The recoil ejection of TiF from the surface of (100)-oriented TiN with 22.4 × 10¹⁴ fluorine atoms/cm² added to its bare surface (center-of-mass impulse on TiF along the outward normal, with its Ti atom 1.77 Å below the highest atom and 5 Ti-N bonds to the substrate, cell area 0.71 nm², T = 0 K) was studied in RPBE on r2SCAN geometries (remark: not checked against measurements), where its frozen-atom removal energy (to take neutral TiF far away with every atom frozen) equals 8.76 eV. Within PBEsol on r2SCAN geometries, the recoil ejection of Br from the surface of Br/Al(111) at a coverage of 1.2 atoms/nm² (momentum imparted along the outward normal to the topmost atom, Br, held to the surface by 1 Br-Al bond, 0.83 nm² surface cell at 0 K) (remark: the same calculation in r2SCAN missed its lab check on differences between elements' cohesive energies) is found to have a frozen-atom removal energy (to take neutral Br far away with every atom frozen) of 3.21 eV. Within PBEsol on r2SCAN geometries, the recoil ejection of N from the surface of GaN(0001), with H on three in four of the top Ga atoms (kick along the outward normal to the N atom, which has 4 N-Ga bonds to the surface and lies 2.31 Å below the highest atom, 1.05 nm² cell at 0 K) (remark: not checked against measurements) is found to have a frozen-atom removal energy (to take neutral N far away with every atom frozen) of 8.70 eV. The recoil ejection of SiH3 from the surface of Si(100)(2×1) with H–Si–Si–H dimers after taking up 5.1 × 10¹⁴ HCl/cm² (surface-normal impulse toward the vacuum on all of SiH3, linked to the slab by 1 Si–Si bond, its Si located 2.39 Å below the uppermost atom, 1.18 nm² cell at 0 K) was studied in PBEsol on r2SCAN geometries (remark: the same calculation in r2SCAN missed its lab check on differences between elements' cohesive energies), where its frozen-atom removal energy (to take neutral SiH3 far away with every atom frozen) equals 3.03 eV. Within RPBE on r2SCAN geometries, the recoil ejection of Cu from the surface of bare Cu(100) (kick 25° from the outward normal at a random open azimuth to the Cu atom, which has 8 Cu-Cu bonds to the surface and is outermost, 1.01 nm² cell at 0 K) (remark: the same calculation in r2SCAN missed its lab check on differences between elements' cohesive energies) is found to have a frozen-atom removal energy (to take neutral Cu far away with every atom frozen) of 3.43 eV. The recoil ejection of Ru from the surface of Ru(0001), with a quarter layer of O in hcp hollows (2×2) (kick along the outward normal to the Ru atom, which has 9 Ru-Ru bonds to the surface and lies 1.23 Å below the highest atom, 1.01 nm² cell at 0 K) was studied in r2SCAN (remark: this method missed its lab check on differences between elements' cohesive energies), where its frozen-atom removal energy (to take neutral Ru far away with every atom frozen) equals 7.44 eV. Within HSE06 on r2SCAN geometries, the recoil ejection of H from the surface of Ge(100)-(2×1), with one OH and one H on each dimer, and every OH on the same side of the row (kick along the outward normal to the H atom, which has 1 H-O bond to the surface and is outermost, 1.28 nm² cell at 0 K) (remark: the same calculation in r2SCAN missed its lab check on differences between elements' cohesive energies) is found to have a frozen-atom removal energy (to take neutral H far away with every atom frozen) of 4.91 eV. Within HSE06 on r2SCAN geometries, the recoil ejection of S from the surface of oxygen-modified monolayer MoS2 with 5.7 O per nm² (kick along the outward normal to the S atom, which has 2 S-Mo and 1 S-S bonds to the surface and lies 4.55 Å below the highest atom, 1.40 nm² cell at 0 K) (remark: not checked against measurements) is found to have a frozen-atom removal energy (to take neutral S far away with every atom frozen) of 4.88 eV. The recoil ejection of F from the surface of (0001)-oriented fluorinated α-Al2O3 with 5.1 terminal F per nm² and 5.1 bridging F per nm² (F knocked outward at 0° to the surface normal, starting 2.33 Å below the highest atom, 3 F-Al bonds to the substrate, 1.37 nm² supercell at 0 K) was studied in HSE06 on r2SCAN geometries (remark: not checked against measurements), where its frozen-atom removal energy (to take neutral F far away with every atom frozen) equals 7.58 eV. The recoil ejection of Hf from the surface of bare amorphous HfO2 (kick along the outward normal to the Hf atom, which has 5 Hf-O bonds to the surface and lies 1.85 Å below the highest atom, 1.19 nm² cell at 0 K) was studied in RPBE on r2SCAN geometries (remark: not checked against measurements; a learned potential made the glass), where its frozen-atom removal energy (to take neutral Hf far away with every atom frozen) equals 21.24 eV. Within RPBE on r2SCAN geometries, the recoil ejection of N from the surface of initially bare Mo(110), then modified (added N: 3.6 per nm²) (kick along the outward normal to the N atom, which has 3 N-Mo bonds to the surface and is outermost, 0.84 nm² cell at 0 K) (remark: the same calculation in r2SCAN missed its lab check on differences between elements' cohesive energies) is found to have a frozen-atom removal energy (to take neutral N far away with every atom frozen) of 6.67 eV. Within r2SCAN+rVV10 on r2SCAN geometries, the recoil ejection of NH2 from the surface of AlN(0001) with NH2 on three in four of the top Al atoms and NH3 on the rest (COM kick to NH2 along the outward normal, 1 N-Al bond to slab, group's N at depth 0.57 Å from topmost atom, A_cell = 1.00 nm², T = 0 K) (remark: not checked against measurements) is found to have a frozen-atom removal energy (to take neutral NH2 far away with every atom frozen) of 4.68 eV.